Calculated properties

Compound, Symmetry, Functional, Remark, ω_max(Γ) [1/cm]
Li4WO4, I4/mmm, MACE-MPA-0 (machine-learned potential), without LO-TO splitting, 722
PbPtS4, P-3m1, optB88-vdW, without LO-TO splitting, 305
HgZnS2, R3m, Stillinger-Weber (force field), without LO-TO splitting, 450
LaIrSi3, I4mm, PBEsol, without LO-TO splitting, 385